Calculated properties

H-covered 4H-SiC(11-20), neutral N atom on Si's site, 1.07 nm² cell; rev-vdW-DF2//r²SCAN+rVV10 (remark: r2SCAN+rVV10 missed its lab check; the dopant has lost some of that site's bonds); segregation energy from the fifth atomic layer to the top atomic layer, with that site's H gone to the gas as ½ H2 (negative if favourable) -2.95 eV